First-principles data

PBE+U predicts that Li$_3$Ni$_4$O$_4$F$_3$ in No. 139 has a lattice parameter a of 2.949 angstrom and a unit cell dimension c of 29.03 angstrom.